DFT results

At the GGA-PBE level, InBN2 (P-4m2) shows a conduction-band effective mass of 0.16 m₀.
According to GGA-PBEsol, CdZnS2 (P-4m2) has a conduction-band effective mass of 0.14 m₀.